formula  space group  functional  volume [Å³ per atom]
Au₃SeF  P2₁/c, no. 14  r2SCAN+rVV10  18.2
V₃Ni₂N  P4₁32, no. 213  r2SCAN  10.7
Mg3NiSb  R3m  r2SCAN+rVV10  21.3
ZrB₃  P-62m, no. 189  r2SCAN  9.3
Ge₂MoO₇  P2₁, no. 4  r2SCAN+rVV10  10.2
Zr₂TaNb₂Mn₆Fe₂Al₂  I-4, no. 82  r2SCAN  15.2
CaHf₅Pd  P1, no. 1  r2SCAN  23.4
Al₃BN₄  Pmn2₁, no. 31  r2SCAN  9.2